With r2SCAN meta-GGA, we obtain for Al2EuGa2 (space group I4/mmm, #139) a DOS near E_F (about ±0.2 eV) of 0.355 states/eV per atom, a spin polarization around the Fermi energy of 31.73 % and a largest on-site spin moment of 6.911 μ_B.
With PBEsol+D3(BJ), we obtain for the Mg4Zn3 (10-11) surface (space group P63/m, #176) (7.7 Å thick film) a DOS near E_F (about ±0.2 eV) of 0.361 states/eV per atom.
With HSE06 hybrid DFT, we obtain for Al4LaY5 (space group P4/mmm, #123) a DOS near E_F (about ±0.2 eV) of 0.482 states/eV per atom.
Calculations on the Pd5Zn4Zr (110) surface (space group P4/mmm, #123) (8.5 Å thick film) with HSEsol (remark: doubtful) yield a DOS near E_F (about ±0.2 eV) of 0.390 states/eV per atom.
Calculations on the (100) surface of SrPdSb (space group I41md) (11.2 Å film) with r2SCAN meta-GGA yield a DOS near E_F (about ±0.2 eV) of 0.479 states/eV per atom.
With r2SCAN meta-GGA, we obtain for a slab model of the (100) surface of Co4FeGe (about 15 Å thick, orientation given in the ordered crystal's axes, with platinum in place of the outermost cobalt) a DOS near E_F (about ±0.2 eV) of 0.678 states/eV per atom, a spin polarization around the Fermi energy of -53.92 % and a largest on-site spin moment of 3.048 μ_B.
Calculations on the NbPd6Pt2 (100) surface (space group C2/m, #12) (11.1 Å thick film) with r2SCAN meta-GGA yield a DOS near E_F (about ±0.2 eV) of 0.853 states/eV per atom.
Calculations on the CaLa5 (110) surface (space group P4/mmm, #123) (10.3 Å thick film) with r2SCAN meta-GGA yield a DOS near E_F (about ±0.2 eV) of 1.682 states/eV per atom.
With r2SCAN meta-GGA, we obtain for the (010) surface of FeCo5Al6 (space group Cmmm) (18.0 Å film) a DOS near E_F (about ±0.2 eV) of 0.388 states/eV per atom.
With r2SCAN+SOC, we obtain for the AsFLaRh (101) surface (space group P4/nmm, #129) (10.9 Å thick film) a DOS near E_F (about ±0.2 eV) of 0.328 states/eV per atom.
With DFT (PBEsol), we obtain for the Ru3V (0001) surface (space group P63/mmc, #194) (4.2 Å thick film) a DOS near E_F (about ±0.2 eV) of 1.268 states/eV per atom.
With HSE03, we obtain for the NiP2Si (11-20) surface (space group P3m1, #156) (6.9 Å thick film) a DOS near E_F (about ±0.2 eV) of 0.409 states/eV per atom.
Calculations on a (10-10) film of Ca2MgRh3 (about 10 Å thick (on the ordered crystal's own axes)) with rev-vdW-DF2 yield a DOS near E_F (about ±0.2 eV) of 0.829 states/eV per atom.
With DFT-LDA, we obtain for the CrW (001) surface (space group Imma, #74) (12.8 Å thick film) a DOS near E_F (about ±0.2 eV) of 0.860 states/eV per atom.
Calculations on the Cu4RuY5 (110) surface (space group P4/mmm, #123) (9.6 Å thick film) with SOGGA yield a DOS near E_F (about ±0.2 eV) of 0.839 states/eV per atom.
With LDA (VWN), we obtain for the (110) surface of HfPd2Au (space group P4/mmm) (12.1 Å film) a DOS near E_F (about ±0.2 eV) of 0.413 states/eV per atom.
Calculations on the AlCrFeW (110) surface (space group F-43m, #216) (6.2 Å thick film) with r2SCAN meta-GGA yield a DOS near E_F (about ±0.2 eV) of 0.542 states/eV per atom, a spin polarization around the Fermi energy of 2.39 % and a largest on-site spin moment of 3.149 μ_B.
With r2SCAN+SOC, we obtain for In3La3Rh2 (space group P-62m, #189) a DOS near E_F (about ±0.2 eV) of 0.681 states/eV per atom.
Calculations on the C2NiPu (010) surface (space group Amm2, #38) (4.5 Å thick film) with HSE06 hybrid DFT yield a DOS near E_F (about ±0.2 eV) of 0.147 states/eV per atom, a spin polarization around the Fermi energy of 19.99 % and a largest on-site spin moment of 4.490 μ_B.
With HSE06+D3(BJ), we obtain for a free-standing 2D crystal of FeRhSe2 (space group P-4m2, #115) (2 monolayers) a DOS near E_F (about ±0.2 eV) of 0.298 states/eV per atom.
With MS-PBEl, we obtain for the Pt3Sn (10-10) surface (space group P63/mmc, #194) (9.8 Å thick film) a DOS near E_F (about ±0.2 eV) of 0.875 states/eV per atom.
Calculations on a slab model of the (110) surface of Ni4Pd (parent-cubic {210} orientation, with a thickness of about 8 Å) with DFT-LDA yield a DOS near E_F (about ±0.2 eV) of 1.816 states/eV per atom, a spin polarization around the Fermi energy of -78.86 % and a largest on-site spin moment of 0.774 μ_B.
Calculations on the Cu3HfZr (001) surface (space group Cmcm, #63) (8.4 Å thick film) with r2SCAN meta-GGA yield a DOS near E_F (about ±0.2 eV) of 0.861 states/eV per atom.
With HSE06 hybrid DFT, we obtain for the (010) surface of Hf6CoPd2 (space group Amm2) (20.6 Å film) a DOS near E_F (about ±0.2 eV) of 0.745 states/eV per atom.